DFT results

PBEsol run on CaSn2 (Fd-3m) finished: ħω_p (directional average) = 4.290 eV, direction-averaged resistivity scaling figure of merit (ρ_0λ) = 25.50 10⁻¹⁶ Ω m²
r2SCAN run on SrSiSn3 (Fmm2), on the lattice of SrAlSn3 finished: ħω_p (directional average) = 5.682 eV, direction-averaged resistivity scaling figure of merit (ρ_0λ) = 14.69 10⁻¹⁶ Ω m²
r2SCAN run on BaCa3Pd (Pm-3m) finished: ħω_p (directional average) = 2.687 eV, direction-averaged resistivity scaling figure of merit (ρ_0λ) = 24.48 10⁻¹⁶ Ω m²
r2SCAN run on CaPt3Cu2 (P6/mmm) finished: ħω_p (directional average) = 4.084 eV, basal-plane Drude plasma energy ħω_p = 4.041 eV, c-axis unscreened plasma energy = 4.169 eV, direction-averaged resistivity scaling figure of merit (ρ_0λ) = 16.47 10⁻¹⁶ Ω m², ρλ figure of merit for basal-plane transport = 16.25 10⁻¹⁶ Ω m², ρλ product along [001] = 16.94 10⁻¹⁶ Ω m²